Calculated properties

[ωB97M-V/C-PCM//B3LYP-D4] Si–F bond cleavage in SiH3-F by H2O in aqueous solution, associative reaction in pure water with 3 more waters included explicitly (remark: this method missed its lab check): ΔGRC relative to isolated reactants (T = 25 °C) = 25.9 kJ/mol, free energy of intermediate 1 (adduct) at 25 °C with respect to the separated reactants = 17.1 kJ/mol, ΔG(IM2) relative to isolated reactants (adduct, T = 25 °C) = 72.8 kJ/mol, ΔGPC relative to isolated reactants (T = 25 °C) = 26.3 kJ/mol
[HISS] F at an interstitial site in amorphous Ga-Zn oxide (Ga:Zn = 5:1 at. ratio), site where it relaxes to a fluoride ion in the -1 charge state, d(F–Ga) = 1.95, 2.08, 2.28 Å, EF = EC, μ_F = ½E(F2) (remark: a learned potential made the glass; not checked against measurements; one site in one model): defect formation energy, q = -1 = -4.18 eV
[r2SCAN meta-GGA] amorphous In-Zn-O with In:Zn = 2:1, O atom (bonded to 1 In and 3 Zn at 1.93 to 2.07 Å), sample 2, generated by quenching, no defect introduced (remark: such values missed their lab check; a learned potential made the glass): NQCC C_Q for ¹⁷O = 2.61 MHz, quadrupolar asymmetry parameter ηQ = 0.79
[r2SCAN+rVV10] freestanding (110)-oriented HfO2 thin film 8 cation layers thick, cut from the ferroelectric orthorhombic Pca2_1 phase, 36 Å² surface cell with 1 O chemisorbed on each side in a peroxide configuration, polar along [001] (remark: not checked against measurements): surface stress component parallel to the 5.04 Å lattice vector (positive = tensile) = -3.14 N/m, surface stress in the in-plane direction orthogonal to the 5.04 Å edge of the surface cell (positive values tensile) = 2.78 N/m, shear surface stress abs(f12) (axis 1 along the 5.04 Å lattice vector) = 1.09 N/m
[r2SCAN meta-GGA] low-density non-crystalline InGaZnO4 (mass density 5.53 g/cm³), O atom (bonded to 4 In at 2.12 to 2.45 Å), sample 6, generated by quenching, no defect introduced (remark: such values missed their lab check; a learned potential made the glass): NQCC C_Q for ¹⁷O = 3.38 MHz, quadrupolar asymmetry parameter ηQ = 0.66
[DD-PBE0 on HSE06 geometries] 4H-SiC (space group P63mc), C on Si's site next to a vacancy of Si, 4H polytype, charge -2, spin 1, on the hexagonal site of Si and the quasi-cubic site of Si, about C1 symmetry, nucleus: C with 3 Si at 1.80 to 1.81 Å, 3.39 Å from the atom with the most spin: ¹³C isotropic hyperfine parameter a_iso = 34.9 MHz, b(¹³C) (where A∥ = a + 2b) = 15.0 MHz, net spin within the atom's Voronoi cell = 0.336 electrons
[ωB97X-D3(BJ)] gaseous WF5(NHMe)⁻, doublet, anion of: pentafluoro(methylamido)tungsten: ZPVE = 1.765 eV
[transition-state theory on r2SCAN+rVV10] amorphous SiO2 with 4.1 OH/nm², reaction O-H* + AlMe2(OiPr) → O-AlMe(OiPr)* + CH4 (AlMe2(OiPr) = isopropoxodimethylaluminium) at a full inhibitor layer of acetic acid (bound by AcOH + OH* → C2H3O2* + H2O; 3.4 per nm²), less one molecule per cell,, 1.45 nm² supercell, gas pressure 10 Pa (remark: not checked against measurements; one patch of a glass that a learned potential made; the slab has a lower form; with estimated vibrations): lg(r_net / s⁻¹) per site, competing pathways excluded, T = 150 °C = 2.5, lg(r_net / s⁻¹) per site, competing pathways excluded, T = 250 °C = 2.2, lg(r_net / s⁻¹) per site, competing pathways excluded, T = 350 °C = 1.5
[r2SCAN meta-GGA] Ti substituting for Co at the coincidence interface of Si-terminated CoSi2(111) with Ta-terminated WC-type TaN(0001), solute coverage 1 atom per 0.86 nm², 7:12 coincidence cell, 10.9° rotation, TaN strained -2.2% and -2.2% (remark: this method missed its lab check; an idealized interface, with no sites tried inside the TaN; the conductor would break within itself first): change in ideal work of separation per segregant atom, Rice-Wang thermodynamic model, segregant on the TaN fracture surface (negative if embrittling) = 0.96 eV, change in work of separation per unit area, solute on the TaN fracture surface = 0.18 J/m2
[HSE06 hybrid DFT] ordered Sc0.125Al0.875N (space group Cm), nickel-for-aluminum substitution (NiAl), ordered compound, not a random alloy, Wyckoff site 2a, 4 × N at d_avg = 1.91 Å (remark: this method missed its lab check): q_min (lowest stable charge state) = -2 e
[RPBE//rev-vdW-DF2] dissociation of adsorbed SiClCH3 into SiCH3* and Cl* on Si-terminated Mo3Si(110): intrinsic activation energy of the surface step, from the adsorbed reactant = 0.34 eV
[ωB97M-V without VV10//ωB97X-D3(BJ)] gaseous CH3Cl, name: chloromethane: permanent electric dipole moment = 1.89 D, rotationally averaged electronic polarisability in the static limit = 4.44 Å3
[HSE06 ΔSCF on r2SCAN geometries] amorphous In-Ga-O with In:Ga = 1:2, O atom (neighbours Ga at 2.03 Å (which has 5 O), In at 2.08 Å (5 O), In at 2.11 Å (6 O), Ga at 2.12 Å (6 O)), sample 2, generated by quenching, no defect introduced (remark: not checked against measurements; a learned potential made the glass): O 1s core-level binding energy shift relative to the O average in the defect-free film = -0.60 eV
[ωB97M-V//ωB97X-D3(BJ)] gaseous Sb4, name: tetraantimony: Sb 5p weight in the excess-electron MO of the relaxed anion = 96 %, root-mean-square radius of the excess electron's orbital at the optimized anion geometry = 2.7 Å
[LAK on r2SCAN geometries] amorphous In-Ga-Zn oxide (In:Ga:Zn = 5:1:3), Zn atom (bonded to 4 O at 1.93 to 2.00 Å), defect-free, quenched sample 1 (remark: such values missed their lab check; a learned potential made the glass): ⁶⁷Zn NMR quadrupolar coupling parameter C_Q = -16.7 MHz
[r2SCAN+rVV10] a free-standing (101) film of 8 cation layers cut from polar orthorhombic (Pca21) ZrO2, polar axis c, with 2 H2O taken up on each face and 1 × (H⁺ taken off on the positive face and H⁺ added on the negative face) per 37 Å² cell (remark: not checked against measurements): mean metal–ligand bond distance ⟨d⟩ in metal layer 1 numbered from the positive polar face = 2.076 Å, mean metal–ligand bond distance ⟨d⟩ in metal layer 2 numbered from the positive polar face = 2.150 Å, mean metal–ligand bond distance ⟨d⟩ in metal layer 3 numbered from the positive polar face = 2.149 Å, mean metal–ligand bond distance ⟨d⟩ in metal layer 4 numbered from the positive polar face = 2.148 Å, mean metal–ligand bond distance ⟨d⟩ in metal layer 5 numbered from the positive polar face = 2.149 Å, mean metal–ligand bond distance ⟨d⟩ in metal layer 6 numbered from the positive polar face = 2.148 Å